Calculated properties

compound  system  functional  remark  result
InGaZnO4 with an amorphous structure  In atom (with a share of the trapped electrons; neighbours O at 2.13, 2.16, 2.16 and 2.37 Å; nearest metal Zn at 2.58 Å; 4.56 Å from the defect) at interstitial H (charge -1; as a hydroxyl; nearest metals Ga at 2.5 Å, Ga at 2.5 Å, Zn at 2.6 Å, Zn at 3.0 Å and In at 3.3 Å)  r2SCAN  a learned potential made the glass; it may ionize in a larger cell; metals trap two of the electrons, and in HSE06 such forms are almost never as stable as charge +1; includes a lasting rearrangement of the glass  change in s-orbital occupation in the atomic sphere relative to the same atom in the defect-free structure 0.10
H atom loss from gaseous SnH(NH2)3 to form Sn(NH2)3  -  CCSD(T)//ωB97X-D3(BJ)  not checked against measurements  dissociation energy at 0 K 3.03 eV
hydrolytic cleavage of the silicon–oxygen bond of the SiO2 model compound Si(OSiH3)(OH)2-OSiH3 by H3O⁺ in aqueous acid  3 further explicit waters, etchant at 1 mol/L, associative path  ωB97M-V/C-PCM//B3LYP-D4  this method missed its lab check; the change with temperature is unreliable; probably too high, as the hydronium must stay beside the bond  per-bond log10 TST rate (rate in s⁻¹) for 1 M etchant at T = 80 °C -2.4; per-bond log10 TST rate (rate in s⁻¹) for 1 M etchant at T = 160 °C -1.5
interstitial N2 in an amorphous In–Ga–Zn oxide with atomic ratio In:Ga:Zn = 3:1:1  at a site beside a void where it rests at charge 0 as an N2 molecule, with N bonded to In at 2.62 Å, and N bonded to no metal, Fermi level at the conduction band minimum, against N2 gas  r2SCAN  a learned potential made the glass; not checked against measurements; without dispersion; one site in one model  E_f (q = 0) 1.02 eV
gas-phase reaction Mo(thd)3 + H2 → MoH(thd)2 + Hthd  thd: 2,2,6,6-tetramethyl-3,5-heptanedionato  transition-state theory on ωB97M-V//PBE0-D3(BJ)  not checked against measurements; the saddle lies below the separated products; oxidative addition wasn't searched  log10(k′/s⁻¹), with k′ the pseudo-first-order rate constant at 100 Pa co-reactant and 200 °C -11.4; log10(k′/s⁻¹), with k′ the pseudo-first-order rate constant at 100 Pa co-reactant and 300 °C -8.8; log10(k′/s⁻¹), with k′ the pseudo-first-order rate constant at 100 Pa co-reactant and 400 °C -6.9
Si atom adsorbed on the Ni/Si-terminated (100) surface of L1_2 Ni3Si  top atoms shifted to the lowest form found in the cut's own cell  PBEsol  not checked against measurements; may include the magnetism of the slab's underside; uses lower magnetic states in which it wasn't relaxed  effective formation energy E_f,eff at T = 300 °C, referenced to the stoichiometric bulk 1.54 eV
gas-phase reaction AlH2(hfac) → AlH(hfac) + H  hfac: hexafluoroacetylacetonate  a collision-limit estimate on ωB97M(2)//PBE0-D3(BJ) with Lindemann falloff  not checked against measurements  decadic logarithm of the maximum rate coefficient in s⁻¹ at 300 °C in 100 Pa of N2 -8.7
MoF6(g) + 3 HCOOH(g) → Mo(s) + 3 CO2(g) + 6 HF(g)  -  RPBE//rev-vdW-DF2  this method missed its lab check, putting depositions too far uphill  reaction energy (electronic) 0.79 eV; ΔG at 200 °C with each gas at 1 bar -2.56 eV; ΔG at 300 °C with each gas at 1 bar -3.21 eV; ΔG at 400 °C with each gas at 1 bar -3.87 eV